When the (0001) facet of hcp manganese (P6_3/mmc) (4.0 Å thick film) is calculated with PBE (remark: doubtful), the surface energy is 2.68 J/m².